SevenNet-l3i5 (machine-learned potential) predicts that the Ba2 O2 Se1 Te1 Zn2 (11-20) surface in P3m1 (8.4 Å film) has a surface formation energy of 0.36 J/m^2.